Simulation summary

Hf4ZnGaN2 [P-6m2, No. 187] by BEEF-vdW => D(E) averaged from about 0.4 eV below to about 0.4 eV above EF 0.328 states/eV per atom
TlHF2 [I4/mcm], (100) surface, 5.9 Å film by r2SCAN meta-GGA => electron affinity 2.97 eV